Computed values

[MACE-MPA-0 (machine-learned potential)] In₄TlI₅ (Immm): mean atomic volume = 44.4 Å³ per atom
[DFT-PBEsol] M-fergusonite lutetium orthoniobate: mean atomic volume = 11.7 Å³ per atom